Computed values

CsAgH<sub>2</sub> in I-42d, no. 122; G₀W₀@r2SCAN, before the exciton; one-shot GW bandgap before subtracting the exciton binding energy: 3.62 eV